Mo impurity at the coincidence-matched Cu(111)/Ta(110) (bcc) heterointerface, one impurity atom per 0.78 nm², near-coincidence match of 14:10 surface cells, in-plane rotation 10.2°, misfit accommodated by straining the tantalum 3.1% and -2.7% by r2SCAN meta-GGA (remark: not checked against measurements; an idealized interface, with no sites tried inside the Ta; the conductor would break within itself first) => solute segregation energy from a bulk Cu substitutional site to the Ta fracture surface (negative = favourable) -0.65 eV
V at the coincidence boundary between Cu (111) and Ru (0001), one impurity atom per 0.72 nm², near-coincidence match of 13:12 surface cells, in-plane rotation 16.1°, misfit accommodated by straining the ruthenium -2.7% and -2.7% by r2SCAN meta-GGA (remark: not checked against measurements; an idealized interface, with no sites tried inside the Ru; the conductor would break within itself first) => free-surface segregation energy of a solute from a substitutional site in bulk Cu to the Cu fracture surface (negative if bound) -0.03 eV